compound & space group & case & method & remark & result & measured \\
\hline
Ta2V3Ge & P63/mmc & - & DFT (r2SCAN) & - & rigidity modulus 70 GPa; elastic modulus 189 GPa & - \\
Ra$_{3}$Sc$_{2}$O$_{5}$I$_{2}$ & I4/mmm, #139 & - & HSE06+D3 & - & average volume per atom 21.1 Å^3/atom & - \\
Ce$_{6}$MgS$_{12}$ & R$\bar{3}$, #148 & - & r2SCAN+rVV10 & - & calculated density 4.42 g/cc; ΔE vs. competing phases 77 meV atom⁻¹; E$_{coh}$ per atom 5.47 eV atom⁻¹; N(E$_{F}$) 1.14 per eV per atom & - \\
mercury indium sulfide thiospinel & - & - & hybrid DFT (HSE06) & - & theoretical band-gap energy 1.42 eV & band gap = 2.0 eV (spinel, 300 K, direct, optical) \\
V2SiO5 & Fddd & - & r2SCAN+U & - & maximum atomic magnetic moment μ$_{max}$ 1.48 Bohr magnetons; volume magnetization μ$_{0M}$ 0.00 T; ferromagnetic stabilization energy relative to the lowest competing magnetic order -101 meV per magnetic atom & - \\
Pt3Bi2Se2 & C2/m & - & DFT (r2SCAN) & - & resistivity ρ at 300 K 84.9 uOhm cm & - \\
ZrGeO$_{3}$ & R$\bar{3}$, #148 & - & Boltzmann equation in r2SCAN+U+rVV10 & - & wave-like tunneling fraction of the lattice thermal conductivity at 300 K from the Boltzmann transport equation with r2SCAN+U 4.88 %; lattice thermal conductivity along the least conductive direction at 300 K (BTE, r2SCAN+U) 2.21 W/mK; κ$_{lat}$ anisotropy ratio (max/min) at 300 K from BTE calculations using r2SCAN with a Hubbard U correction 3.78; r2SCAN+U BTE lattice thermal conductivity κ$_{lat}$ at 300 K, averaged over x, y and z 6.32 W/mK & - \\
K3Ag9Sb4S12 & I-4 & - & G0W0 from r2SCAN & - & theoretical direct–fundamental quasiparticle gap difference (G₀W₀, electron–hole interaction neglected) 0.09 eV & - \\
Ca3SnN3 & R-3 & - & DFT (r2SCAN) & - & lattice thermal conductivity along the a axis at 300 K from the Boltzmann transport equation with r2SCAN 4.69 W/mK; lattice thermal cond. κ$_{latt}$ ∥ b (T = 300 K, r2SCAN, Boltzmann eq.) 4.69 W/mK; c-axis κ$_{lat}$ at 300 K from first-principles Boltzmann transport (r²SCAN) 3.57 W/mK; phonon mean-free-path at a normalised accumulated thermal conductivity of 0.5 at 300 K (Peierls–Boltzmann equation, r²SCAN) 61.1 nm; κ$_{L}$ (avg., isotopically pure, 300 K, r2SCAN-BTE) 4.34 W/mK; four-phonon (4ph) share of scattering among the phonons responsible for heat transport at 300 K from the Peierls–Boltzmann equation in r2SCAN 6.8 % & - \\
anti-bixbyite magnesium arsenide & - & - & DFT (r2SCAN) & - & theoretical band-gap energy 1.85 eV & band gap = 2.6 eV (cubic) \\
ZnSc$_{2}$Se$_{4}$ spinel (311) surface & - & - & DFT (r2SCAN) & - & surface energy γ 0.62 J/m² & - \\
CBTS & P3$_{1}$21, #152 & - & r2SCAN's bands fitted to HSE06's (with spin-orbit coupling) & - & energy gap E$_{g}$ of the band structure used, at the HSE06+SOC level 1.64 eV & - \\
TiNiSi-type MnCoSi & - & - & Meep, on r2SCAN & - & 365 nm extinction ratio as a wire-grid polarizer 26.5 dB; wire grid polarizer transmission (365 nm) 65 % & - \\
PbZrO4 & P2/c & temperature: 300 & DFT (r2SCAN) & - & max. principal κ$_{L}$ (300 K, BTE, r2SCAN) 10.59 W/mK; κ$_{L}$ (avg., isotopically pure, 300 K, r2SCAN-BTE) 9.04 W/mK; four-phonon (4ph) share of scattering among the phonons responsible for heat transport at 300 K from the Peierls–Boltzmann equation in r2SCAN 3.6 %; phonon mean-free-path at a normalised accumulated thermal conductivity of 0.5 at 300 K (Peierls–Boltzmann equation, r²SCAN) 46.1 nm; lattice thermal conductivity along the a axis at 300 K from the Boltzmann transport equation with r2SCAN 9.84 W/mK; lattice thermal cond. κ$_{latt}$ ∥ b (T = 300 K, r2SCAN, Boltzmann eq.) 6.89 W/mK & - \\
columbite titanium dioxide & - & - & hybrid DFT (HSE06) & - & theoretical minimum direct band gap 4.27 eV & TiO2 (anatase, I41/amd): smallest direct gap = 3.5 eV \\
carlfriesite (CaTe$_{3}$O$_{8}$) & - & gap: HSE06, wavelength: 589, thickness: 500 & r2SCAN with independent particles and HSE06's gap, where absorption reaches 1 per μm & by direct transitions alone, 0.15 eV above the indirect gap & optical absorption edge taken at α = 1 μm⁻¹ 3.85 eV & - \\